Calculated properties

r2SCAN gives an ordered alloy formed by replacing 1 out of every 16 Cu atoms with Pd in copper in Fm3̄m, cubic (neutral Im-3m Cu₁₅Pd cell, [110] uniaxial tensile loading, all other stresses relaxed to zero) a volumetric strain at a tensile strain of 1% of 0.3 %, a volumetric strain at a tensile strain of 2.5% of 0.7 %, a volumetric strain at a tensile strain of 5% of 1.2 %, a volumetric strain at a tensile strain of 6.2% of 1.4 %, a volumetric strain at a tensile strain of 7.5% of 1.5 % and a volumetric strain at a tensile strain of 8.8% of 1.6 %.
r2SCAN gives cubic scandium mononitride in Fm3̄m, cubic (tensile axis ∥ [111], all other σij = 0) (remark: past the first instability in r2SCAN) a volumetric strain at a tensile strain of 25% of 22.3 %, a volumetric strain at a tensile strain of 27.5% of 25.4 %, a volumetric strain at a tensile strain of 30% of 28.4 %, a volumetric strain at a tensile strain of 32.5% of 31.4 %, a volumetric strain at a tensile strain of 35% of 34.2 % and a volumetric strain at a tensile strain of 37.5% of 36.9 %.
r2SCAN gives orthorhombic nickel trialuminide in Pnma, orthorhombic (D0_11 (Fe3C-type), axes ordered c < a < b, relaxed shear in the (010)[100] system) a change in volume when sheared to 21% strain of 2.9 %, a change in volume when sheared to 22.8% strain of 3.4 % and a change in volume when sheared to 24.5% strain of 3.8 %.
r2SCAN predicts that cubic magnesium aluminum oxide in Fd3̄m, cubic (spinel, (111)[11̄0] shear, all other stress components relaxed) has a change in volume when sheared to 1.4% strain of 0.0 %, a change in volume when sheared to 3.5% strain of 0.0 %, a change in volume when sheared to 7% strain of -0.1 %, a change in volume when sheared to 10.5% strain of -0.3 %, a change in volume when sheared to 14% strain of -0.6 % and a change in volume when sheared to 17.5% strain of -1.0 %.
r2SCAN gives orthorhombic hafnium disilicide in Cmcm, orthorhombic (C49 structure, axes c < a < b, in shear on (010) along [100], other stresses relaxed) a change in volume when sheared to 21% strain of 5.2 % and a change in volume when sheared to 22.8% strain of 5.9 %.
r2SCAN gives cubic boron arsenide in F4̄3m, cubic (sheared along [11̄0] on (110), cell otherwise free to relax) a change in volume when sheared to 1.4% strain of 0.0 %, a change in volume when sheared to 3.5% strain of 0.0 %, a change in volume when sheared to 7% strain of 0.0 %, a change in volume when sheared to 10.5% strain of 0.0 %, a change in volume when sheared to 14% strain of 0.0 % and a change in volume when sheared to 17.5% strain of -0.2 %.
r2SCAN gives monoclinic zirconium oxide in P2₁/c, monoclinic (baddeleyite, a < b < c, β = 99°, uniaxial tensile stress along [001]) (remark: past the peak, where the crystal may have given way) a volumetric strain at a tensile strain of 8.4% of 4.6 %.
r2SCAN predicts that BaF2 in Fm-3m (fluorite-type structure, in tension along [100], other stresses relaxed) (remark: past the first instability in r2SCAN) has a volumetric strain at a tensile strain of 47.5% of 36.4 %, a volumetric strain at a tensile strain of 50% of 40.5 %, a volumetric strain at a tensile strain of 52.5% of 44.8 %, a volumetric strain at a tensile strain of 55% of 49.5 % and a volumetric strain at a tensile strain of 57.5% of 54.5 %.
r2SCAN predicts that NbN in Fm-3m (under a constant hydrostatic pressure of 4 GPa, in tension along [100], other stresses relaxed, stress and strain counted from the hydrostatic state) (remark: in r2SCAN the structure is unstable, or nearly so, even before it's strained) has a volumetric strain at a tensile strain of 15% of 9.5 % and a volumetric strain at a tensile strain of 17.5% of 11.0 %.
r2SCAN gives rhombohedral germanium monotelluride in R3m, rhombohedral (polar rhombohedral phase, (112̄0)[1̄101] shear, remaining stresses relaxed) (remark: the structure may change to another form before the highest stress) a change in volume when sheared to 5.7% strain of 1.3 %, a change in volume when sheared to 6.1% strain of 1.4 %, a change in volume when sheared to 7% strain of 1.9 %, a change in volume when sheared to 8.8% strain of 2.9 %, a change in volume when sheared to 10.5% strain of 4.1 % and a change in volume when sheared to 11.3% strain of 4.6 %.
r2SCAN gives tetragonal pentamolybdenum trisilicide in I4/mcm, tetragonal (structure type W₅Si₃, tensile axis ∥ [001], other σij = 0) (remark: past the first instability in r2SCAN) a volumetric strain at a tensile strain of 10% of 5.4 %, a volumetric strain at a tensile strain of 12.5% of 6.7 %, a volumetric strain at a tensile strain of 15% of 7.9 %, a volumetric strain at a tensile strain of 17.5% of 9.2 %, a volumetric strain at a tensile strain of 20% of 10.6 % and a volumetric strain at a tensile strain of 22.5% of 12.0 %.
r2SCAN gives hexagonal indium(III) nitride in P6₃mc, hexagonal (B4 structure, tensile axis ∥ [0001], uniaxial stress state) a volumetric strain at a tensile strain of 1% of 0.5 %, a volumetric strain at a tensile strain of 2.5% of 1.2 %, a volumetric strain at a tensile strain of 5% of 2.5 %, a volumetric strain at a tensile strain of 7.5% of 3.9 %, a volumetric strain at a tensile strain of 10% of 5.5 % and a volumetric strain at a tensile strain of 12.5% of 7.3 %.